Calculated properties

Formula & Symmetry & System & Theory & Remark & Result \\
\hline
monoclinic HfO2 & P21/c, No. 14 & complex of O-site F and Hf-site Ba, O site type: 3 × Hf at mean 2.08 Å, spin polarization 0 μB at q = +1 and 1 μB at q = 0 & DFT (r2SCAN) & one charge is never the lowest (negative U); from an extrapolated curve; such values missed their lab check & relaxation energy (charge +1, from the geometry of charge 0) 4.05 eV; Huang Rhys factor (charge +1, from the geometry of charge 0) 99 \\
amorphous indium zinc oxide with an atomic In:Zn ratio of 5:1 & - & Zn atom (bonded to 4 O; 2.29 Å from the defect) at an O vacancy (charge +2; the missing O was bonded to 2 In and 2 Zn; nearest metals Zn at 2.3 Å, In at 2.4 Å, In at 2.4 Å, Zn at 2.7 Å and In at 3.8 Å) & HSE06 on r²SCAN geometries & such values missed their lab check; a learned potential made the glass & quadrupole coupling C_Q of ⁶⁷Zn 38.9 MHz \\
amorphous indium zinc oxide with an atomic In:Zn ratio of 2:1 & - & In atom (with a share of the trapped electrons; neighbours O at 2.17, 2.22, 2.22, 2.25 and 2.64 Å; nearest metal In at 2.83 Å; 5.46 Å from the defect) at interstitial H (charge -1; as a hydroxyl; nearest metals Zn at 2.4 Å, In at 2.6 Å, In at 2.7 Å, Zn at 2.8 Å and In at 2.9 Å) & DFT (r2SCAN) & a learned potential made the glass; it may ionize in a larger cell; metals trap two of the electrons, and in HSE06 such forms are almost never as stable as charge +1; includes a lasting rearrangement of the glass & gain of s electrons in the atom's sphere (relative to the same atom without the defect) 0.09 \\
As_Si near the interface of HfO2/SiO2 on Si0.75Ge0.25(001) strained to Si & - & 3.1 Å inside Si0.75Ge0.25 from interface 1, the top Si0.75Ge0.25 (001) surface capped by SiO2 & TASK & one site in one model; shallow levels aren't counted & stable charge across the gap of Si0.75Ge0.25 1 e \\